compound, space group, method, result
HgNbO3, "P-3, No. 147", r2SCAN+rVV10, density-of-states mass of the electrons 4.39 mₑ; electron mass in the lightest direction 0.51 mₑ; electron mass in the heaviest direction 2.09 mₑ; electrons' distance to the next band at their edge 1.05 eV; density-of-states mass of the holes 1.92 mₑ; hole mass in the lightest direction 0.42 mₑ
LaCd2SbO6, "R3, No. 146", r2SCAN meta-GGA, density-of-states mass of the electrons 0.30 mₑ; electron mass in the lightest direction 0.30 mₑ; electron mass in the heaviest direction 0.31 mₑ; electrons' distance to the next band at their edge 2.75 eV; density-of-states mass of the holes 7.74 mₑ; hole mass in the lightest direction 2.43 mₑ
KFeSe2, "C2/m, No. 12", r2SCAN meta-GGA, density-of-states mass of the electrons 8.006 mₑ; electron mass in the lightest direction 2.376 mₑ; electron mass in the heaviest direction 19.137 mₑ; electrons' distance to the next band at their edge 0.04 eV; density-of-states mass of the holes 2.505 mₑ; hole mass in the lightest direction 0.741 mₑ
CdGa2I2Br6, P-3, r2SCAN meta-GGA, density-of-states mass of the electrons 0.35 mₑ; electron mass in the lightest direction 0.31 mₑ; electron mass in the heaviest direction 0.39 mₑ; electrons' distance to the next band at their edge 1.21 eV; density-of-states mass of the holes 4.89 mₑ; hole mass in the lightest direction 1.80 mₑ
SrInGaP2, P63mc, r2SCAN meta-GGA, density-of-states mass of the electrons 0.16 mₑ; electron mass in the lightest direction 0.16 mₑ; electron mass in the heaviest direction 0.18 mₑ; electrons' distance to the next band at their edge 0.36 eV; density-of-states mass of the holes 0.29 mₑ; hole mass in the lightest direction 0.08 mₑ
In3VSe4, "I-43m, No. 217", r2SCAN meta-GGA, density-of-states mass of the electrons 5.099 mₑ; electron mass in the lightest direction 1.66 mₑ; electron mass in the heaviest direction 1.66 mₑ; electrons' distance to the next band at their edge 0.26 eV; density-of-states mass of the holes 6.59 mₑ; hole mass in the lightest direction 2.017 mₑ
KY2InTe4, "R-3m, No. 166", r2SCAN+rVV10, density-of-states mass of the electrons 2.05 mₑ; electron mass in the lightest direction 0.43 mₑ; electron mass in the heaviest direction 4.83 mₑ; electrons' distance to the next band at their edge 0.21 eV; density-of-states mass of the holes 0.51 mₑ; hole mass in the lightest direction 0.24 mₑ
orthorhombic ZnGeN2, "Pna2_1, No. 33", r2SCAN meta-GGA, density-of-states mass of the electrons 0.20 mₑ; electron mass in the lightest direction 0.19 mₑ; electron mass in the heaviest direction 0.22 mₑ; electrons' distance to the next band at their edge 2.53 eV; density-of-states mass of the holes 1.70 mₑ; hole mass in the lightest direction 0.77 mₑ
YAl3C3, "R3m, No. 160", r2SCAN+rVV10, density-of-states mass of the electrons 1.40 mₑ; electron mass in the lightest direction 0.42 mₑ; electron mass in the heaviest direction 0.93 mₑ; electrons' distance to the next band at their edge 2.21 eV; density-of-states mass of the holes 2.31 mₑ; hole mass in the lightest direction 0.33 mₑ
Zn3InGaS5, "R3m, No. 160", r2SCAN+rVV10, density-of-states mass of the electrons 1.84 mₑ; electron mass in the lightest direction 0.61 mₑ; electron mass in the heaviest direction 2.64 mₑ; electrons' distance to the next band at their edge 0.65 eV; density-of-states mass of the holes 3.50 mₑ; hole mass in the lightest direction 0.39 mₑ
InSbSi2Te6, "R3, No. 146", r2SCAN+rVV10, density-of-states mass of the electrons 1.13 mₑ; electron mass in the lightest direction 0.26 mₑ; electron mass in the heaviest direction 0.88 mₑ; electrons' distance to the next band at their edge 1.16 eV; density-of-states mass of the holes 2.90 mₑ; hole mass in the lightest direction 0.64 mₑ
Tl4SiO4, "P4_2/n, No. 86", r2SCAN meta-GGA, density-of-states mass of the electrons 1.28 mₑ; electron mass in the lightest direction 0.60 mₑ; electron mass in the heaviest direction 1.98 mₑ; electrons' distance to the next band at their edge 0.37 eV; density-of-states mass of the holes 4.50 mₑ; hole mass in the lightest direction 1.29 mₑ
GeBr·H2O, "Cm, No. 8", r2SCAN+rVV10, density-of-states mass of the electrons 0.19 mₑ; electron mass in the lightest direction 0.03 mₑ; electrons' distance to the next band at their edge 1.86 eV; density-of-states mass of the holes 1.68 mₑ; hole mass in the lightest direction 0.43 mₑ; holes' distance to the next band at their edge 0.02 eV
LuHgSeI, "Cmcm, No. 63", r2SCAN+D4, "density-of-states mass of the electrons 1.12 mₑ; electrons' least distance to the next band, among the states near their edge 0.07 eV; electron mass in the lightest direction 0.29 mₑ; electrons' distance to the next band at their edge 0.08 eV; density-of-states mass of the holes 1.54 mₑ; holes' least distance to the next band, among the states near their edge 0.16 eV"
Ga3AsS3, "Pmn2_1, No. 31", r2SCAN meta-GGA, density-of-states mass of the electrons 0.23 mₑ; electron mass in the lightest direction 0.18 mₑ; electron mass in the heaviest direction 0.33 mₑ; electrons' distance to the next band at their edge 0.60 eV; density-of-states mass of the holes 0.97 mₑ; hole mass in the lightest direction 0.13 mₑ
CuAlSi2As4, Pc, r2SCAN meta-GGA, density-of-states mass of the electrons 0.34 mₑ; electron mass in the lightest direction 0.23 mₑ; electron mass in the heaviest direction 0.67 mₑ; electrons' distance to the next band at their edge 0.42 eV; density-of-states mass of the holes 0.39 mₑ; hole mass in the lightest direction 0.11 mₑ
SnGeTe2, "R3m, No. 160", r2SCAN+rVV10, density-of-states mass of the electrons 0.79 mₑ; electron mass in the lightest direction 0.13 mₑ; electron mass in the heaviest direction 0.30 mₑ; electrons' distance to the next band at their edge 0.21 eV; density-of-states mass of the holes 0.54 mₑ; hole mass in the lightest direction 0.14 mₑ
NbSeBr, "P6_3mc, No. 186", r2SCAN meta-GGA, density-of-states mass of the electrons 2.17 mₑ; electron mass in the lightest direction 0.56 mₑ; electron mass in the heaviest direction 0.75 mₑ; electrons' distance to the next band at their edge 0.65 eV; density-of-states mass of the holes 1.13 mₑ; hole mass in the lightest direction 1.14 mₑ
SrMg5Sb2As2, "P-3m1, No. 164", r2SCAN+rVV10, density-of-states mass of the electrons 1.59 mₑ; electron mass in the lightest direction 0.27 mₑ; electron mass in the heaviest direction 1.97 mₑ; electrons' distance to the next band at their edge 0.36 eV; density-of-states mass of the holes 2.32 mₑ; hole mass in the lightest direction 0.83 mₑ
MgGa2Ge2O8, Cmce, r2SCAN meta-GGA, density-of-states mass of the electrons 0.30 mₑ; electron mass in the lightest direction 0.27 mₑ; electron mass in the heaviest direction 0.33 mₑ; electrons' distance to the next band at their edge 3.34 eV; density-of-states mass of the holes 9.45 mₑ; hole mass in the lightest direction 0.90 mₑ
HgCdI4, P-4m2, r2SCAN meta-GGA, density-of-states mass of the electrons 0.28 mₑ; electron mass in the lightest direction 0.28 mₑ; electron mass in the heaviest direction 0.35 mₑ; electrons' distance to the next band at their edge 1.49 eV; density-of-states mass of the holes 2.49 mₑ; hole mass in the lightest direction 1.15 mₑ
Tl2Ga2Sb2O7, "P-3m1, No. 164", r2SCAN meta-GGA, density-of-states mass of the electrons 0.95 mₑ; electron mass in the lightest direction 0.59 mₑ; electron mass in the heaviest direction 0.64 mₑ; electrons' distance to the next band at their edge 1.22 eV; density-of-states mass of the holes 16.61 mₑ; hole mass in the lightest direction 6.35 mₑ
Sr3(AsO4)2, "R-3m, No. 166", r2SCAN meta-GGA, density-of-states mass of the electrons 0.43 mₑ; electron mass in the lightest direction 0.43 mₑ; electron mass in the heaviest direction 0.44 mₑ; electrons' distance to the next band at their edge 1.16 eV; density-of-states mass of the holes 6.15 mₑ; hole mass in the lightest direction 2.05 mₑ
Li7BiO6, R3, r2SCAN meta-GGA, density-of-states mass of the electrons 0.81 mₑ; electron mass in the lightest direction 0.72 mₑ; electron mass in the heaviest direction 0.94 mₑ; electrons' distance to the next band at their edge 4.63 eV; density-of-states mass of the holes 18.41 mₑ; hole mass in the lightest direction 5.79 mₑ
Ag2HgSI2, Cmc21, r2SCAN+D4, "density-of-states mass of the electrons 0.28 mₑ; electrons' least distance to the next band, among the states near their edge 1.05 eV; electron mass in the lightest direction 0.24 mₑ; electron mass in the heaviest direction 0.35 mₑ; electrons' distance to the next band at their edge 1.18 eV; density-of-states mass of the holes 2.17 mₑ"
GaAlS3, "Cc, No. 9", r2SCAN+rVV10, density-of-states mass of the electrons 0.72 mₑ; electron mass in the lightest direction 0.45 mₑ; electron mass in the heaviest direction 0.75 mₑ; electrons' distance to the next band at their edge 0.22 eV; density-of-states mass of the holes 3.42 mₑ; hole mass in the lightest direction 0.71 mₑ
NbS2Br2, "C2/m, No. 12", r2SCAN+rVV10, density-of-states mass of the electrons 1.34 mₑ; electron mass in the lightest direction 0.79 mₑ; electron mass in the heaviest direction 2.78 mₑ; electrons' distance to the next band at their edge 0.65 eV; density-of-states mass of the holes 4.84 mₑ; hole mass in the lightest direction 1.35 mₑ
WMoO6, "P4mm, No. 99", r2SCAN+D4, "density-of-states mass of the electrons 0.89 mₑ; electrons' least distance to the next band, among the states near their edge 0.75 eV; electron mass in the lightest direction 0.16 mₑ; electrons' distance to the next band at their edge 0.76 eV; density-of-states mass of the holes 3.42 mₑ; holes' least distance to the next band, among the states near their edge 0.07 eV"
InAl3P4, "R3m, No. 160", r2SCAN+rVV10, density-of-states mass of the electrons 0.82 mₑ; electron mass in the lightest direction 0.34 mₑ; electron mass in the heaviest direction 0.38 mₑ; electrons' distance to the next band at their edge 0.75 eV; density-of-states mass of the holes 1.79 mₑ; hole mass in the lightest direction 0.50 mₑ
BeB2CN4, "Cm, No. 8", r2SCAN+rVV10, density-of-states mass of the electrons 1.33 mₑ; electron mass in the lightest direction 0.49 mₑ; electron mass in the heaviest direction 3.16 mₑ; electrons' distance to the next band at their edge 2.09 eV; density-of-states mass of the holes 4.92 mₑ; hole mass in the lightest direction 0.79 mₑ
NbSe2Br2, C2/m, r2SCAN+rVV10, density-of-states mass of the electrons 5.07 mₑ; electron mass in the lightest direction 0.33 mₑ; electron mass in the heaviest direction 6.61 mₑ; electrons' distance to the next band at their edge 0.85 eV; density-of-states mass of the holes 3.41 mₑ; hole mass in the lightest direction 0.93 mₑ
PtO2, "R-3m, No. 166", r2SCAN+rVV10, density-of-states mass of the electrons 3.272 mₑ; electron mass in the lightest direction 0.886 mₑ; electron mass in the heaviest direction 1.158 mₑ; electrons' distance to the next band at their edge 1.64 eV; density-of-states mass of the holes 6.95 mₑ; hole mass in the lightest direction 2.078 mₑ